DFT results

the third transition state in the aqueous cleavage of the Si-Si bond of Si(SiH3)(OH)2-SiH3 (a cluster model of silicon) by HF2⁻, 4 further explicit waters, etchant at 1 mol/L, associative path; at this point: Si-Si breaks by ωB97M-V/SMD//B3LYP-D4 → Si-Si Wiberg bond order (bond to the leaving group) 0.22, intrinsic atomic orbital charge on the central Si 1.49 e, intrinsic atomic orbital charge on the leaving Si -0.23 e
intermediate in the aqueous cleavage of the Si-Si bond of SiH-Si under the dimer of a nine-atom cage cut from Si(100) and capped with H (a cluster model of silicon) by HF2⁻, 3 further explicit waters, etchant at 1 mol/L, associative path; at this point: adduct by ωB97M-V/SMD//B3LYP-D4 → Si-Si Wiberg bond order (bond to the leaving group) 0.81, intrinsic atomic orbital charge on the central Si 0.36 e, intrinsic atomic orbital charge on the leaving Si 0.06 e, Si-F Wiberg bond order (new bond) 0.25
first intermediate in the aqueous cleavage of the Si-Si bond of Si(OH)3-Si(SiH3)(GeH3)2 (a cluster model of SiGe) by OH⁻, 3 further explicit waters, etchant at 1 mol/L, associative path; at this point: adduct by ωB97M-V/SMD//B3LYP-D4 → Si-Si Wiberg bond order (bond to the leaving group) 0.79, intrinsic atomic orbital charge on the central Si 1.59 e, intrinsic atomic orbital charge on the leaving Si -0.21 e
first intermediate in the aqueous cleavage of the Si-Si bond of SiH(OH)2-SiH3 (a cluster model of silicon) by NH2O⁻, 3 further explicit waters, etchant at 1 mol/L, associative path; at this point: adduct by ωB97M-V/SMD//B3LYP-D4 → Si-Si Wiberg bond order (bond to the leaving group) 0.88, intrinsic atomic orbital charge on the central Si 1.24 e, intrinsic atomic orbital charge on the leaving Si 0.25 e